1. monoclinic hafnium(IV) oxide, Mo_Hf, charge -1, spin 3/2, about C1 symmetry, nucleus: Hf with 7 O at 2.05 to 2.26 Å, 3.38 Å from the atom with the most spin: hybrid DFT (HSE06) (remark: hardly checked against measurements for such a metal; the isotropic part lacks core polarization) isotropic hyperfine coupling constant of ¹⁷⁷Hf 4.11 MHz, ¹⁷⁷Hf dipolar HFC A_dip (A∥ = A_iso + 2A_dip) -0.13 MHz